First-principles data

Formula & Symmetry & Case & Theory & net spin magnetic moment per cell [μ_B] & Largest atomic spin magnetic moment [μ_B] \\
\hline
Ba2 Ni1 O6 U1 & Fm$\bar{3}$m & N$_{\mathrm{O}}$, 1/18 substitution & GGA-PBEsol & 5 & 1.455 \\